Simulation summary

compound  case  method  distance from V to O (the 4 nearest O) [Å]  distance from V to O (the 5th to 6th nearest O) [Å]
MgO  substitutional vanadium impurity at the Mg site, charge +1, 2 unpaired electrons  DFT (PBEsol)  2.03  2.09